Simulation summary

## BaMg$_2$Pb$_2$ (P4/nmm, No. 129)
GGA-PBE results
shear modulus: 17 GPa
Young's modulus E: 43 GPa

## Mg$_4$VO$_5$ (R$\bar{3}$m, No. 166)
r²SCAN results
shear modulus: 129 GPa
Young's modulus E: 310 GPa